DFT results

1. wurtzite AlN, oxygen–zirconium complex (O_N–Zr_Al), charge -1, spin 1/2, about Cs symmetry, nucleus: Al with 4 N at 1.85 to 1.89 Å, 3.32 Å from the atom with the most spin, mean of 2 alike: DD-PBE0 on HSE06 geometries (remark: the isotropic part lacks core polarization) isotropic ²⁷Al hyperfine coupling a 23.8 MHz, axial ²⁷Al hyperfine coupling b (A∥ = a + 2b) 1.41 MHz
2. α-Al₂O₃ (space group R3̄c, No. 167), carbon–silicon complex (C_Al–Si_Al), charge +1, spin 1/2, about C3 symmetry, nucleus: Al with 6 O at 1.80 to 2.14 Å, 3.12 Å from the atom with the most spin, mean of 3 alike: PBEsol on HSE06 geometries (remark: the isotropic part lacks core polarization) isotropic ²⁷Al hyperfine coupling a 21.8 MHz, axial ²⁷Al hyperfine coupling b (A∥ = a + 2b) 1.64 MHz